First-principles data

## WSe2 multilayer of 6 layers stacked AbA CaC AbA BcB AbA BcB, sites lettered from the bottom, anions in capitals
r2SCAN+rVV10 results
remark: not checked against measurements
layer-projected weight of the conduction band minimum (CBM) on layer 5 from the bottom: 10 %
layer-projected weight of the conduction band minimum (CBM) on layer 6 from the bottom: 2 %